Within transition-state theory on rev-vdW-DF2//r2SCAN+rVV10, the reaction Hf(NMe2)4 → Hf(NMe2)3* + NMe2* (Hf(NMe2)4 = tetrakis(dimethylamido)hafnium) at a full inhibitor layer of isopropanol (bound by iPrOH → C3H7O* + ½ H2; 3.4 per nm²), less one molecule per cell, on Cu (111), bare (1.48 nm² cell, gas at 10 Pa) (remark: not checked against measurements; an unconfirmed saddle; the inhibitors move aside, over an unknown barrier; the product can fall back, so it assumes a further step that takes 1 s; with estimated vibrations) is found to have a log10 of the net rate per site in s⁻¹, ignoring competing reactions (150 °C) of -26.9, a log10 of the net rate per site in s⁻¹, ignoring competing reactions (250 °C) of -25.3 and a log10 of the net rate per site in s⁻¹, ignoring competing reactions (350 °C) of -24.2.
Within r2SCAN+rVV10, MoCl5 adsorbed on a full inhibitor layer of butanethiol (bound by BuSH → C4H9S* + ½ H2; 7.0 per nm²) on Rh (111), bare (0.99 nm² cell) (remark: r2SCAN+rVV10's magnetism here may be an artefact; the adsorbed precursor is ionized, so this holds only at about one per cell) is found to have a shortest distance from the molecule's Mo to an inhibitor's H of 3.17 Å, a height of the precursor's Mo above the undisturbed layer's top heavy atom of 3.6 Å and a net Bader charge of the adsorbed molecule of -0.46 e.
The reaction MoOCl3* + H2 → MoHOCl2* + HCl on amorphous TiO2 with 4.1 OH per nm², carrying the product of O-H* + MoOCl4 → O-MoOCl3* + HCl (1.46 nm² cell) was studied in HSE06-D3(BJ)//r2SCAN+rVV10 (remark: not checked against measurements; one patch of a glass that a learned potential made), where its reaction energy (from the separated reactants to the adsorbed products) equals 0.44 eV, its reaction energy (from the separated reactants to the separated products) equals 0.84 eV and its desorption energy of the gaseous product equals 0.40 eV.
Within transition-state theory on ωB97M-V//r2SCAN+rVV10, the reaction O-H* + Ru(EtCp)(NC4H4) → O-Ru(EtCp)* + pyrrole (Ru(EtCp)(NC4H4) = (ethylcyclopentadienyl)(pyrrolyl)ruthenium) at a full inhibitor layer of (dimethylamino)trimethylsilane (bound by SiMe3(NMe2) + H* → SiC3H9* + C2H7N; 2.8 per nm²), less one molecule per cell, on amorphous SiO2 film surface with an areal OH density of 4.1/nm² (1.45 nm² cell, gas at 10 Pa) (remark: not checked against measurements; from a constrained structure, not a true saddle; one patch of a glass that a learned potential made; the slab has a lower form; the top may be a constrained point on the way into the layer; with estimated vibrations) is found to have a log10 of the net rate per site in s⁻¹, ignoring competing reactions (150 °C) of -8.5, a log10 of the net rate per site in s⁻¹, ignoring competing reactions (250 °C) of -6.6 and a log10 of the net rate per site in s⁻¹, ignoring competing reactions (350 °C) of -5.7.
The reaction Ru(EtCp)(NC4H4) → Ru(EtCp)* + NC4H4* (Ru(EtCp)(NC4H4) = (ethylcyclopentadienyl)(pyrrolyl)ruthenium) at a full inhibitor layer of butanethiol (bound by BuSH → C4H9S* + ½ H2; 5.6 per nm²), less one molecule per cell, on bare TiN(100) surface (1.78 nm² cell, gas at 10 Pa) was studied in transition-state theory on rev-vdW-DF2//r2SCAN+rVV10 (remark: not checked against measurements; from a constrained structure, not a true saddle; the final products' energy is unknown; the reference layer relaxed to a lower form; with estimated vibrations), where its log10 of the net rate per site in s⁻¹, ignoring competing reactions (150 °C) equals -51.5, its log10 of the net rate per site in s⁻¹, ignoring competing reactions (250 °C) equals -41.9 and its log10 of the net rate per site in s⁻¹, ignoring competing reactions (350 °C) equals -35.4.
The reaction HfCl4 → HfCl3* + Cl* at a full inhibitor layer of butyl(dimethylamino)dimethylsilane (bound by SiMe2(nBu)(NMe2) + H* → SiC6H15* + C2H7N; 2.5 per nm²), less one molecule per cell, on amorphous HfO2 film surface with an areal OH density of 6.7/nm² (1.19 nm² cell, gas at 10 Pa) was studied in transition-state theory on r2SCAN+rVV10 (remark: not checked against measurements; an unconfirmed saddle; one patch of a glass that a learned potential made; the product can fall back, so it assumes a further step that takes 1 s; with estimated vibrations), where its log10 of the net rate per site in s⁻¹, ignoring competing reactions (150 °C) equals -6.4, its log10 of the net rate per site in s⁻¹, ignoring competing reactions (250 °C) equals -4.9 and its log10 of the net rate per site in s⁻¹, ignoring competing reactions (350 °C) equals -4.5.
The reaction Ru(tmm)(CO)3 → Ru(tmm)(CO)2* + CO (Ru(tmm)(CO)3 = tricarbonyl(trimethylenemethane)ruthenium) at a full inhibitor layer of (dimethylamino)trimethylsilane (bound by SiMe3(NMe2) + H* → SiC3H9* + C2H7N; 3.3 per nm²), less one molecule per cell, on Si0.5Ge0.5(100) with Si–Ge dimers each carrying OH on the Si and H on the Ge, the OH alternating sides along the row (1.22 nm² cell) was studied in optB88-vdW//r2SCAN+rVV10 (remark: not checked against measurements; one random arrangement of the alloy), where its reaction energy (from the separated reactants to the separated products) equals 0.79 eV.
Within transition-state theory on rev-vdW-DF2//r2SCAN+rVV10, the reaction imidazole → C3H3N2* + H* (by C-H scission) on Ru (0001), bare (1.01 nm² cell, gas at 10 Pa) (remark: this method missed its lab check on sticking probabilities; a lower path may exist; assumes that the H is carried off) is found to have a log10 of the net rate per site in s⁻¹, ignoring competing reactions (150 °C) of 4.5, a log10 of the net rate per site in s⁻¹, ignoring competing reactions (250 °C) of 4.4, a log10 of the net rate per site in s⁻¹, ignoring competing reactions (350 °C) of 4.4 and a log10 of the net rate per site in s⁻¹, ignoring competing reactions (450 °C) of 4.4.